[harmonic transition-state theory on r2SCAN+rVV10//rev-vdW-DF2] the reaction Co(CO)3(NO)* → Co(CO)2(NO)* + CO* on Si-terminated CoSi2(111) precovered with 2.7 N(CH3)2 per nm², 1.12 nm² cell (remark: the same calculation in rev-vdW-DF2 missed its lab check on clean surfaces' barriers; DFT didn't follow the whole path; may be too fast, as any rise to the separated fragments isn't counted): log₁₀ of the forward rate constant kf (s⁻¹) at 200 °C = 7.2, log₁₀ of the forward rate constant kf (s⁻¹) at 300 °C = 7.8, log₁₀ of the forward rate constant kf (s⁻¹) at 400 °C = 8.2
[r2SCAN+rVV10//rev-vdW-DF2] the reaction SiH3Cl* → SiH3* + Cl* on Si-terminated NbSi2(10-12) precovered with 3.9 N(CH3)2 per nm², 1.53 nm² cell (remark: the same calculation in rev-vdW-DF2 missed its lab check on clean surfaces' barriers; the layer rearranges into a higher form than its reference, and a lower one may exist; only an estimate, as no saddle converged; it binds differently on the clean surface): TS energy shift, covered minus clean surface, gas-referenced = 0.63 eV
[a mean-field microkinetic model on r2SCAN+rVV10//rev-vdW-DF2 (worse than guessing on published processes)] three-reactant thermal ALD of platinum on the Pt(111) facet, with a Pt(CH2CHCH2)2 dose, then an O2 dose, then a H2 dose, doses: 10 Pa for 2 s then 100 Pa for 10 s then 100 Pa for 10 s, with 5 s purges (remark: this model missed its lab check; the precursor already loosens a ligand as it lands; the model has no sink for the precursor's carbon, so any that stays limits growth; self-limited growth; growth that counts as self-limited may still rise with the dose): net Pt loading per cycle at T = 300 °C = 16 atoms/nm², net Pt loading per cycle at T = 400 °C = 7.5 atoms/nm²
[LAK on r2SCAN geometries] amorphous InGaZnO_x (In/Ga/Zn molar ratio 1/2/1), O atom (bonded to 2 Ga and 1 Zn; 1.76 Å from the defect) at interstitial H (charge +1; as a hydroxyl; nearest metals Ga at 2.4 Å, Ga at 2.8 Å, Ga at 2.8 Å, Zn at 2.8 Å and Ga at 2.9 Å) (remark: such values missed their lab check; a learned potential made the glass; includes a lasting rearrangement of the glass; the sign means little, as η is near 1): oxygen-17 quadrupolar coupling C_Q = 3.59 MHz
[r2SCAN with semicore states] amorphous Ga-Zn oxide (Ga:Zn = 5:1), O atom (bonded to 2 Ga and 1 Zn at 1.82 to 2.20 Å), defect-free, quenched sample 4 (remark: such values missed their lab check; a learned potential made the glass): oxygen-17 quadrupolar coupling C_Q = 4.19 MHz
[ωB97M-V//ωB97X-D3(BJ)] gas-phase reaction Cu(C5H7O2)2 + Cl → Cu(CH3C(O)CHC(CH2)O)(C5H7O2) + HCl, acac: acetylacetonate (remark: this method missed its lab check on transition metals' reaction enthalpies): enthalpy change from reactants to products at 298 K = -35.3 kJ/mol, free enthalpy of reaction ΔrG at 100 °C and 1 bar = -45.8 kJ/mol, free enthalpy of reaction ΔrG at 200 °C and 1 bar = -49.0 kJ/mol, free enthalpy of reaction ΔrG at 300 °C and 1 bar = -52.4 kJ/mol, free enthalpy of reaction ΔrG at 400 °C and 1 bar = -55.8 kJ/mol
[r2SCAN+rVV10 on r2SCAN geometries] iridium (Fm-3m, #225), (111) cleavage through a layer of substitutional Fe on Ir sites, Fe coverage 3.91 atoms nm⁻² or 1 per 4 primitive 1×1 cells, no net cell charge, cleavage through a 2.22 Å interlayer gap (remark: not checked against measurements): relaxed work of separation W_sep (both surfaces combined) = 5.94 J/m²
[r2SCAN+rVV10] single Hf adatom on the Al(100) surface: energy change when the adatom swaps with a surface atom = -1.844 eV
[r2SCAN molecular dynamics] InGaZnO4, recoiling O atom, layered, Ga/Zn-ordered structure, axes b < a < c, bonded to 1 Ga and 3 In, 182-atom cell at 0 K, kicked along [-1 0.49 -0.37], 60° from pointing at a bonded neighbour, on a line that passes 0.8 Å from the Zn atom 3.7 Å ahead, one trajectory after a recoil of 20.6 eV (remark: may be off, as a trajectory didn't conserve energy well): kinetic energy of the primary knock-on atom at 2.85 fs = 19.73 eV, kinetic energy of the primary knock-on atom at 4.29 fs = 18.75 eV, kinetic energy of the primary knock-on atom at 5.74 fs = 17.66 eV, kinetic energy of the primary knock-on atom at 8.75 fs = 15.14 eV, kinetic energy of the primary knock-on atom at 12.84 fs = 11.78 eV, kinetic energy of the primary knock-on atom at 18.42 fs = 7.60 eV
[DFT (r2SCAN)] monoclinic zirconium dioxide, C replacing O, on O bonded to 3 Zr at 2.09 Å on average, magnetization 2 μB per cell at charge +2 and 1 μB per cell at charge +1, not the lowest-energy form at charge +1 (remark: one charge is never the lowest (negative U); the spin is unsure; this method missed its lab check): (+2/+1) charge transition level above the VBM = 2.28 eV, (+2/+1) charge transition level below the CBM = 1.87 eV
[harmonic transition-state theory on optB88-vdW//rev-vdW-DF2] the reaction Co(CO)3(NO)* + O* → Co(CO)2(NO)* + CO2* on Co(0001) (remark: the same calculation in rev-vdW-DF2 missed its lab check on barriers; a ligand is bound by another atom than usual; the path's real top is probably higher; only an estimate, as no saddle converged): log10(k_rev/s⁻¹) at 300 °C, per site at unit coverages = 6.3
[r2SCAN + T-matrix and Boltzmann transport] c-boron phosphide, Al at an interstitial site, 1 × 10²⁰ cm⁻³ defects in the +2 charge state, 1 unpaired electron each, excluding scattering by free carriers (remark: this method missed its lab check on dopants that give free carriers; leaves out scattering by the defect's spin or reorientation; the force constants are rough; sensitive to a small gap between the defect's levels): κph at T = 200 K = 371 W m⁻¹ K⁻¹, κph at T = 400 K = 165 W m⁻¹ K⁻¹, κph at T = 600 K = 115 W m⁻¹ K⁻¹
[DFT (r2SCAN)] Ni at the (10-13)[1-210] symmetric tilt grain boundary in hcp Ru, substituting for Ru, 4.5 solute atoms per nm²: shortest Ni-Ru contact = 2.47 angstrom, smallest distance between two Ni atoms = 2.70 angstrom, Q_Bader of solute Ni = 0.03 e, normal expansion relative to the clean grain boundary = -0.08 angstrom
[HSE06 on r2SCAN geometries] amorphous In-Zn oxide (In:Zn = 1:2), Zn atom (bonded to 4 O; 2.79 Å from the defect) at interstitial H (charge +1; as a hydroxyl; nearest metals Zn at 2.4 Å, Zn at 2.5 Å, Zn at 2.6 Å, Zn at 2.7 Å and In at 2.7 Å) (remark: such values missed their lab check; a learned potential made the glass): C_Q (e²qQ/h) of ⁶⁷Zn = -12.2 MHz
[rev-vdW-DF2] reaction SiCH3* + H* → CH4* + Si* on Mo/Si-terminated tetragonal MoSi2(110): carbon-silicon distance in the activated complex (bond being broken) = 2.27 angstrom, forming C-H bond distance at the TS = 1.51 angstrom, transition-state imaginary-mode wavenumber with immobile slab atoms, sign dropped = 1385 1/cm, q_Bader(ads) at the TS = -0.04 e, ZPVE correction to the forward barrier height = -0.05 eV
[r2SCAN+rVV10] shorted capacitor of polar (Pca21) Hf0.5Zr0.5O2 (001) on Ti-ended TiN(111) and under Nb-ended NbN(111), 8 cation planes thick, ordered alloy, rock-salt TiN and rock-salt NbN strained to fit the film, abrupt single-domain model, polarization counted from cubic fluorite, polarized toward the top interface (remark: the same calculation in HSE06 missed its lab check; an electrode reconstructed; electrons in the film probably pin an interface's barrier): Schottky barrier for electrons ΦBn (P away from the contact) = 0.86 eV, electron barrier height for polarization directed toward the interface = 0.32 eV, hole injection barrier at the electrode from which the polarization points away = 3.73 eV, p-type Schottky barrier with polarisation pointing towards the interface = 4.27 eV
[DFT (r2SCAN)] added Co atom in a-Y2O3, charge state q = +3, lowest-energy site per supercell, averaged over supercells (remark: this method missed its lab check; a learned potential made the glass): first-neighbour distance of the Co atom = 1.79 angstrom
[hybrid DFT (HSE06)] alpha-aluminum oxide (R-3c, #167), Co at an interstitial site, charge +2, spin 3/2, about Ci symmetry, nucleus: Al with 6 O at 1.83 to 2.01 Å, 3.69 Å from the atom with the most spin, mean of 2 alike: ∫(ρ↑ − ρ↓) dV over the atom's Voronoi cell = 0.002 electrons, PAW-sphere p spin population of the atom = 0.001 electrons
[DFT (r2SCAN)] amorphous InGaZnO_x (In/Ga/Zn molar ratio 2/1/1), Ga atom (bonded to 4 O; 3.73 Å from the defect) at an O vacancy holding one H (charge -1; as H on metal; the missing O was bonded to 1 In, 1 Ga and 1 Zn; nearest metals Ga at 1.5 Å, In at 1.8 Å, Zn at 2.1 Å, In at 3.6 Å and In at 3.6 Å) (remark: such values missed their lab check; a learned potential made the glass; it may ionize in a larger cell; metals trap two of the electrons, and in HSE06 such forms are almost never as stable as charge +1): quadrupole interaction constant C_Q of the ⁷¹Ga nucleus = -16.2 MHz, electric-field-gradient (EFG) asymmetry η = 0.55
[HISS] zinc-blende GaAs (F-43m), Se on As's site next to a vacancy of As, net spin 1 μB at charge -1 and 0 μB at charge -2, in a metastable form at charge -1 (remark: one charge is never the lowest (negative U); the same atoms are lower as another defect; it has rearranged away from the named sites; other motions may carry the capture; the carrier moves to other atoms on the way, and a lower barrier may exist; such barriers missed their lab check, and real ones can be far lower): Marcus barrier for hole capture in charge state -2 = 0.27 eV
[hybrid DFT (HSE06)] monoclinic hafnia, pair made of Y replacing Hf and F replacing O, charge +1, spin 1/2, on the O site with 3 Hf at a mean 2.08 Å, about C1 symmetry, nucleus: Y with 6 O at 2.15 to 2.40 Å and 1 F at 2.23 Å, part of the defect, 2.4 Å from the atom with the most spin: ∫(ρ↑ − ρ↓) dV over the atom's Voronoi cell = 0.001 electrons, PAW-sphere p spin population of the atom = 0.002 electrons, atomic d spin population ρd (PAW sphere) = -0.001 electrons, f-orbital spin population in the atom's PAW sphere = 0.001 electrons
[optB88-vdW//rev-vdW-DF2] reaction Ni(EtCp)2(g) + 28 O3(g) → Ni(s) + 14 CO2(g) + 9 H2(g) + 28 O2(g) (remark: this method missed its lab check, putting depositions too far uphill): electronic energy of reaction = -93.81 eV, reaction free energy at 200 °C with each gas at 1 bar = -109.00 eV, reaction free energy at 300 °C with each gas at 1 bar = -111.94 eV, reaction free energy at 400 °C with each gas at 1 bar = -114.84 eV
[HSE06 on r2SCAN+rVV10 geometries] layered hexagonal (held flat) AlN with Mg on 12.5% of the cation sites and W on 4.17% of the cation sites, stress-free, one quasi-random Al40Mg6W2N48 cell (remark: not checked against measurements): relative energy with respect to the wurtzite phase = 129.3 meV per formula unit
[r2SCAN with a full core hole] amorphous InGaZnO_x (In/Ga/Zn molar ratio 2/3/1), O atom (neighbours Ga at 1.86 Å (which has 4 O), Zn at 2.15 Å (5 O), In at 2.19 Å (5 O), In at 2.23 Å (6 O); 3.33 Å from the defect) at an O vacancy (charge 0; the missing O was bonded to 2 In and 2 Ga; nearest metals Ga at 1.7 Å, In at 1.9 Å, Ga at 2.6 Å, In at 2.7 Å and Ga at 3.6 Å), broadening width 1 eV, energies corrected to reproduce the experimental peak in ZnO (remark: such values missed their lab check; a learned potential made the glass): X-ray absorption onset E_onset at the O K edge (0.25 Mb criterion) = 531.83 eV, centre of gravity of the oxygen K-edge X-ray absorption spectrum over 528–548 eV = 538.55 eV, location of the 1st of 4 maxima in the O K-edge absorption cross-section = 533.5 eV, O K-edge absorption peak energy (2nd of 4 peaks) = 535.3 eV, E_peak (O K-edge absorption, peak 3 of 4) = 539.1 eV, O K-edge NEXAFS peak position (4th of 4) = 546.3 eV
[r2SCAN on r2SCAN+rVV10 geometries] amorphous La2Si2O7, reaction Si-O + CH3OH → Si-OCH3 + H-O of one molecule with one Si-O bond, lowest found in a search over such bonds (remark: barely checked against measurements; a learned potential made the glass; probably about 0.2 eV too low, to judge by coupled cluster on molecules; the search is unsure in glasses with a metal; the molecule may have easier ways to react): transition-state energy relative to the gas-phase molecule and pristine glass = 0.43 eV
[HSE06 on r2SCAN geometries] amorphous Ga-Zn-O with Ga:Zn = 2:1, Ga atom (bonded to 4 O; 3.32 Å from the defect) at an O vacancy holding one H (charge +1; as H on metal; the missing O was bonded to 3 Ga; nearest metals Ga at 1.6 Å, Ga at 2.7 Å, Ga at 3.2 Å, Ga at 3.4 Å and Zn at 3.4 Å) (remark: such values missed their lab check; a learned potential made the glass): quadrupole interaction constant C_Q of the ⁷¹Ga nucleus = -30.1 MHz
[rev-vdW-DF2] reaction AlFI2* → AlFI* + I* on Al-terminated D023-ZrAl3(110): aluminum-iodine distance in the activated complex (bond being broken) = 2.99 angstrom, transition-state imaginary-mode wavenumber with immobile slab atoms, sign dropped = 18 1/cm, q_Bader(ads) at the TS = -1.23 e, ZPVE correction to the forward barrier height = -0.01 eV
[dielectric-dependent r2SCAN hybrid on r2SCAN geometries] germanium (Fd-3m, #227), Lomer edge dislocation with an He interstitial, Burgers vector 1/2⟨110⟩, line along ⟨110⟩, glide plane (001), core structure: 5/7 ring, one defect per 16.1 Å of line (remark: the same calculation in r2SCAN missed its lab check in Si; an electronic state is unsure; the crystal between the cell's cores is strongly sheared): defect–dislocation binding energy for q = 0, positive for attraction = 0.56 eV
[DFT (r2SCAN)] ZrSiO4 (I41/amd), N on O's site next to N on O's site, charge 0, atom: N with 1 N at 1.52 Å, 1 Si at 1.74 Å and 2 Zr at 2.24 to 2.27 Å, part of the defect: ground-state Bader charge of N = -1.32 e
[DFT (r2SCAN)] amorphous InGaZnO_x (In/Ga/Zn molar ratio 3/2/1), 15 O atoms (those within 4 Å of the defect) at interstitial H (charge -1; as H on metal; nearest metals Zn at 1.7 Å, Zn at 1.8 Å, Ga at 3.1 Å, Zn at 3.1 Å and Ga at 3.2 Å) (remark: not checked against measurements; a learned potential made the glass; usually not the lowest form at this charge; without the cell's charged background, about 0.2 eV higher per unit of positive charge): average initial-state O 1s core-level binding energy shift relative to the same atoms in the defect-free structure = -0.17 eV
[r2SCAN+rVV10] a single Al adatom on monolayer MoS2 under 3% of biaxial tension (remark: may depend on the cell and k-mesh): shortest distance to an S atom at the most stable adsorption site = 2.57 angstrom, height h at the preferred adsorption site, above the top atom of the clean surface = 1.72 angstrom, Bader charge at the preferred adsorption site = 1.02 e, magnitude of the Hirshfeld atomic spin population N↑ − N↓ of the adatom at the minimum-energy site = 0.01 Bohr magnetons
[harmonic transition-state theory on optB88-vdW//rev-vdW-DF2] acetylacetonate ligand transfer to the Al/Ru-terminated RuAl(110) surface (Al(C2H5)2(acac)* → Al(C2H5)2* + acac*), acac: acetylacetonate (remark: the same calculation in rev-vdW-DF2 missed its lab check on barriers): log₁₀ of the forward rate constant kf (s⁻¹) at 200 °C = 6.5, log₁₀ of the forward rate constant kf (s⁻¹) at 300 °C = 7.7, log₁₀ of the forward rate constant kf (s⁻¹) at 400 °C = 8.6, log10(k_rev/s⁻¹) at 300 °C, per site at unit coverages = 12.6, log10 of the reactive sticking coefficient at 300 °C = 0.0